Simulation summary

r2SCAN+rVV10 gives the reaction Si-CH3 + H2 → Si-H + CH4 of one molecule with one Si-CH3 bond in OSG (SiCOH) with two methyl groups per three Si atoms (modeled as Si27C18O45H54) (attack on Si bonded to 3 O and 1 C, cleaving one typical 1.83 Å bond to C that carries 3 H and 1 Si, at 109°, 110° and 113° to that bond) (remark: barely checked against measurements; the glass is a bond-switching model; other bonds change too; probably about 0.2 eV too low, to judge by coupled cluster on molecules) an ETS (vs. free gas + empty glass) of 2.99 eV and a reaction barrier measured from the molecule's most stable state beside the bond of 3.08 eV. HSE06-D3(BJ)//r2SCAN+rVV10 predicts that the reaction [C4H9S]* + Ru(tmm)(CO)3 → [C4H9S]Ru(tmm)(CO)2* + CO (Ru(tmm)(CO)3 = tricarbonyl(trimethylenemethane)ruthenium) at a full inhibitor layer of butanethiol (bound by BuSH + OH* → C4H9S* + H2O; 3.3 per nm²) on OH-terminated amorphous HfO2 (6.7 OH nm⁻²) (in-plane cell area 1.19 nm²) (remark: not checked against measurements; an unconfirmed saddle; one patch of a glass that a learned potential made) has a transition-state energy referenced to the reactants at infinite separation of 1.04 eV and an activation energy from the adsorbed state of 1.74 eV. HSE06-D3(BJ)//r2SCAN+rVV10 predicts that the reaction MoO2Br2 → MoO2Br2* (in which the surface's Si-N bond parts) at a full inhibitor layer of acetylacetone (enol) (bound by Hacac + NH2* → C5H7O2* + NH3; 3.4 per nm²), less one molecule per cell, on a-Si3N4 slab terminated by NH2 (4.3 nm⁻²) and NH (4.3 nm⁻²) (in-plane cell area 1.16 nm²) (remark: not checked against measurements; an unconfirmed saddle; its edge-sharing tetrahedra may be unusually reactive; one patch of a glass that a learned potential made; the slab has a lower form) has a transition-state energy referenced to the reactants at infinite separation of 0.93 eV, an activation energy from the adsorbed state of 1.91 eV and a shift of the transition-state energy by the inhibitor, inhibited less uninhibited surface, each at its best site of 1.36 eV. r2SCAN+rVV10 predicts that the reaction [C2H3O2]* + AlMe2(OiPr) → Me* + [C2H3O2]AlMe(OiPr) (AlMe2(OiPr) = isopropoxodimethylaluminium) at a full inhibitor layer of acetic acid (bound by AcOH + OH* → C2H3O2* + H2O; 3.4 per nm²) on amorphous SiO2 with 4.1 OH per nm² (1.45 nm² cell) (remark: not checked against measurements; an unconfirmed saddle; one patch of a glass that a learned potential made; the slab has a lower form) has a transition-state energy referenced to the reactants at infinite separation of 0.09 eV and an activation energy from the adsorbed state of 1.56 eV. r2SCAN+rVV10 gives the reaction Mo(CO)6 → Mo(CO)5* + CO* at a full inhibitor layer of 1-hexyne (bound by BuCCH → C6H9* + ½ H2; 5.9 per nm²) on bare Mo(110) (1.54 nm² cell) (remark: not checked against measurements; from a constrained structure, not a true saddle) a transition-state energy referenced to the reactants at infinite separation of 5.45 eV, an activation energy from the adsorbed state of 5.81 eV and a shift of the transition-state energy by the inhibitor, inhibited less uninhibited surface, each at its best site of 10.77 eV. rev-vdW-DF2//r2SCAN+rVV10 gives the reaction [C2H3O2]* + Mo(MeCp)(CO)2(NO) → [C2H3O2]Mo(MeCp)(CO)(NO)* + CO (Mo(MeCp)(CO)2(NO) = dicarbonyl(methylcyclopentadienyl)(nitrosyl)molybdenum) at a full inhibitor layer of acetic acid (bound by AcOH → C2H3O2* + ½ H2; 5.6 per nm²) on TiN(100) (clean surface) (in-plane cell area 1.78 nm²) (remark: not checked against measurements; a higher saddle may lie on the way; an unconfirmed saddle; other bonds change too) a transition-state energy referenced to the reactants at infinite separation of 2.01 eV. rev-vdW-DF2//r2SCAN+rVV10 predicts that the reaction [CH3S]* + HfCp(NMe2)3 → NMe2* + [CH3S]Hf(C5H5)(NMe2)2 (HfCp(NMe2)3 = (cyclopentadienyl)tris(dimethylamido)hafnium) at a full inhibitor layer of methanethiol (bound by MeSH → CH3S* + ½ H2; 6.3 per nm²) on pristine Ru(0001) (in-plane cell area 1.57 nm²) (remark: not checked against measurements; from a constrained structure, not a true saddle) has a transition-state energy referenced to the reactants at infinite separation of 2.82 eV and an activation energy from the adsorbed state of 3.37 eV. optB88-vdW//r2SCAN+rVV10 gives the reaction O-[C3H9Si]* + HfCl4 → O-HfCl3* + [C3H9Si]Cl at a full inhibitor layer of (dimethylamino)trimethylsilane (bound by SiMe3(NMe2) + H* → SiC3H9* + C2H7N; 2.8 per nm²), less one molecule per cell, on Cu2O(100) surface bearing 5.6 bridging OH groups per nm², representing the native oxide of copper (in-plane cell area 1.43 nm²) (remark: not checked against measurements) a transition-state energy referenced to the reactants at infinite separation of 0.63 eV, an activation energy from the adsorbed state of 2.21 eV, an adsorbed-product state energy with respect to the isolated reactants of -0.25 eV and a ΔEr for non-interacting reactants going to non-interacting products of 0.13 eV. r2SCAN+rVV10 gives the reaction Hf(NEtMe)4 → C12H31HfN4* + H* (by C-H scission; Hf(NEtMe)4 = tetrakis(ethylmethylamido)hafnium) at a full inhibitor layer of pyridine (bound by pyridine → C5H4N* + ½ H2; 4.7 per nm²) on pristine W(110) (in-plane cell area 1.48 nm²) (remark: not checked against measurements; an unconfirmed saddle; the inhibitors move aside, over an unknown barrier) a transition-state energy referenced to the reactants at infinite separation of 1.41 eV, an activation energy from the adsorbed state of 2.15 eV and a shift of the transition-state energy by the inhibitor, inhibited less uninhibited surface, each at its best site of 4.82 eV. r2SCAN+rVV10 predicts that the reaction Hf(NO3)4 → HfN4O12* (with its ring open) at a full inhibitor layer of butanethiol (bound by BuSH → C4H9S* + ½ H2; 6.1 per nm²), less one molecule per cell, on pristine Cu(111) (in-plane cell area 1.48 nm²) (remark: not checked against measurements; from a constrained structure, not a true saddle; the inhibitors move aside, over an unknown barrier; the top may be a constrained point on the way into the layer) has a transition-state energy referenced to the reactants at infinite separation of 0.72 eV. PBE0-D3(BJ) on r2SCAN+rVV10 geometries predicts that the reaction Si-N + H2 → Si-H + H-N of one molecule with one Si-N bond in hydrogenated amorphous SiCN with 39 atomic percent hydrogen (simulated as Si36N22C28H54) (at one 1.77 Å bond picked for a low product, with the attacked Si bonded to 1 H, 1 N and 2 C, and the leaving N to 1 H and 2 Si at angles of 114° and 121° to the bond) (remark: barely checked against measurements; the glass is a bond-switching model; probably about 0.2 eV too low, to judge by coupled cluster on molecules) has an ETS (vs. free gas + empty glass) of 2.09 eV and a reaction barrier measured from the molecule's most stable state beside the bond of 2.21 eV. HSE06-D3(BJ)//r2SCAN+rVV10 predicts that the reaction O-H* + MoO2Cl2 → O-MoO2Cl* + HCl at a full inhibitor layer of (dimethylamino)trimethylsilane (bound by SiMe3(NMe2) + H* → SiC3H9* + C2H7N; 3.9 per nm²), less one molecule per cell, on OH-terminated amorphous Ta2O5 (4.7 OH nm⁻²) (in-plane cell area 1.27 nm²) (remark: not checked against measurements; one patch of a glass that a learned potential made; the slab has a lower form) has a transition-state energy referenced to the reactants at infinite separation of -0.12 eV, an activation energy from the adsorbed state of 0.78 eV, a shift of the transition-state energy by the inhibitor, inhibited less uninhibited surface, each at its best site of 1.26 eV, an adsorbed-product state energy with respect to the isolated reactants of -0.86 eV and a ΔEr for non-interacting reactants going to non-interacting products of -0.52 eV. r2SCAN+rVV10 gives the reaction [C6H4N3]* + Mo(CO)6 → [C6H4N3]Mo(CO)5* + CO at a full inhibitor layer of benzotriazole (bound by benzotriazole + OH* → C6H4N3* + H2O; 3.6 per nm²) on amorphous Al2O3 with 7.2 OH per nm² (1.11 nm² cell) (remark: not checked against measurements; one patch of a glass that a learned potential made; the slab has a lower form) a transition-state energy referenced to the reactants at infinite separation of 1.13 eV, an activation energy from the adsorbed state of 1.73 eV, an adsorbed-product state energy with respect to the isolated reactants of 0.24 eV and a ΔEr for non-interacting reactants going to non-interacting products of 0.43 eV. HSE06-D3(BJ)//r2SCAN+rVV10 predicts that the reaction O-H* + MoCp2H2 → O-MoH2(C5H5)* + CpH (MoCp2H2 = bis(cyclopentadienyl)dihydridomolybdenum) on hydroxylated m-ZrO2(-111), bridging OH coverage 4.5 nm⁻² (in-plane cell area 1.33 nm²) (remark: r2SCAN+rVV10 missed its lab check on barriers) has a transition-state energy referenced to the reactants at infinite separation of 0.36 eV. optB88-vdW//r2SCAN+rVV10 predicts that the reaction Ru(EtCp)2 → C14H17Ru* + H* (by C-H scission; Ru(EtCp)2 = bis(ethylcyclopentadienyl)ruthenium) at a full inhibitor layer of ethanol (bound by EtOH → C2H5O* + ½ H2; 5.4 per nm²) on pristine Co(0001) (in-plane cell area 1.47 nm²) (remark: not checked against measurements; an unconfirmed saddle; the inhibitors move aside, over an unknown barrier) has a transition-state energy referenced to the reactants at infinite separation of 1.95 eV, an activation energy from the adsorbed state of 2.74 eV and a shift of the transition-state energy by the inhibitor, inhibited less uninhibited surface, each at its best site of 2.40 eV. rev-vdW-DF2 on r2SCAN+rVV10 geometries gives the reaction Si-O + H2O → Si-OH + H-O of one molecule with one Si-O bond in Si36F8O68 model of FSG (SiOF) containing 7 atom % F (lowest value found among bonds of this type) (remark: barely checked against measurements; the glass is a bond-switching model; probably about 0.2 eV too low, to judge by coupled cluster on molecules) an ETS (vs. free gas + empty glass) of 0.40 eV. optB88-vdW//r2SCAN+rVV10 predicts that the reaction Ru(tmm)(CO)3 → C7H5O3Ru* + H* (by C-H scission; Ru(tmm)(CO)3 = tricarbonyl(trimethylenemethane)ruthenium) at a full inhibitor layer of trimethoxy(propyl)silane (bound by Si(nPr)(OMe)3 → SiC6H15O3* + ½ H2; 1.8 per nm²) on pristine Pt(111) (in-plane cell area 1.67 nm²) (remark: not checked against measurements; an unconfirmed saddle) has a transition-state energy referenced to the reactants at infinite separation of 0.96 eV, an activation energy from the adsorbed state of 1.67 eV and a shift of the transition-state energy by the inhibitor, inhibited less uninhibited surface, each at its best site of 3.17 eV. r2SCAN+rVV10 predicts that the reaction MoCl5 → MoCl4* + Cl* at a full inhibitor layer of (dimethylamino)trimethylsilane (bound by SiMe3(NMe2) → SiC5H14N* + ½ H2; 0.9 per nm²) on clean NiSi(010) (Pnma setting, b the shortest axis) (in-plane cell area 1.13 nm²) (remark: not checked against measurements; an unconfirmed saddle; the slab has a lower form) has a transition-state energy referenced to the reactants at infinite separation of -3.56 eV. HSE06-D3(BJ)//r2SCAN+rVV10 predicts that the reaction O-H* + MoF6 → O-MoF5* + HF on amorphous Si2N2O with 1.7 NH2, 3.4 OH and 3.4 NH per nm² (1.18 nm² cell) (remark: r2SCAN+rVV10 missed its lab check on barriers; its edge-sharing tetrahedra may be unusually reactive; one patch of a glass that a learned potential made; the slab has a lower form) has a transition-state energy referenced to the reactants at infinite separation of -0.35 eV.